First-principles data

BiSbS3 [Pnma] was studied in DFT-HSE06, where its calculated lowest direct bandgap equals 1.78 eV.

Within DFT-HSE06, monoclinic Cs2GeSe3 [C2/m, monoclinic] is found to have a calculated lowest direct bandgap of 2.79 eV.

Within r²SCANh, monoclinic YAl3N4 [Cm, monoclinic] is found to have a calculated lowest direct bandgap of 4.30 eV, a calculated band-gap energy (incl. SOC) of 3.70 eV, a density of 3.86 g/cm³ and a signed distance to the hull of all other phases (positive above) of 284 meV per atom.

hexagonal RbScO2 [P6_3/mmc, hexagonal] was studied in r²SCANh, where its calculated lowest direct bandgap equals 5.33 eV, its calculated band-gap energy (incl. SOC) equals 4.87 eV, its density equals 4.64 g/cm³ and its signed distance to the hull of all other phases (positive above) equals -31 meV per atom.

Ba2Sc2O5 [Ima2] was studied in DFT-HSE06, where its calculated lowest direct bandgap equals 4.21 eV.

Within DFT-HSE06, rhombohedral YBiSe3 [R3m, rhombohedral] is found to have a calculated lowest direct bandgap of 1.70 eV and a calculated band-gap energy (incl. SOC) of 0.85 eV.

Sc2S3 [Fddd] was studied in DFT-HSE06, where its calculated lowest direct bandgap equals 2.02 eV. As measured, Sc2S3 (Fddd) has a band gap of 2.8 eV.

orthorhombic Sb4S3 [Pnma, orthorhombic] was studied in HSE06+D3, where its calculated lowest direct bandgap equals 1.89 eV, its density equals 5.03 g/cm³ and its signed distance to the hull of all other phases (positive above) equals 120 meV per atom.

Within r²SCAN+U, monoclinic Rb2W2O7 [P2_1/c, monoclinic] is found to have a calculated lowest direct bandgap of 3.61 eV.

LuAlO3 perovskite was studied in r²SCAN+rVV10, where its calculated lowest direct bandgap equals 6.80 eV.

Within r²SCANh, orthorhombic Sc2TiO5 [Cmcm, orthorhombic] is found to have a calculated lowest direct bandgap of 4.70 eV, a density of 3.64 g/cm³ and a signed distance to the hull of all other phases (positive above) of 7 meV per atom.

orthorhombic SrCuScTe3 [Cmcm, orthorhombic] was studied in DFT-HSE06, where its calculated lowest direct bandgap equals 1.22 eV.

tetragonal AgCuZnGeTe4 [I-4, tetragonal] was studied in DFT-HSE06, where its calculated lowest direct bandgap equals 0.95 eV and its calculated band-gap energy (incl. SOC) equals 0.72 eV.

tetragonal Ga2SnTe [I-42d, tetragonal] was studied in DFT-HSE06, where its calculated lowest direct bandgap equals 0.57 eV, its calculated band-gap energy (incl. SOC) equals 0.37 eV, its density equals 5.33 g/cm³ and its signed distance to the hull of all other phases (positive above) equals 33 meV per atom.

monoclinic K3DyAs2S8 [C2/c, monoclinic] was studied in HSE06+D3 (remark: 4f levels left out), where its calculated lowest direct bandgap equals 2.89 eV.

Within DFT-r2SCAN, Sr5W2N7 [P-1] is found to have a calculated lowest direct bandgap of 1.63 eV.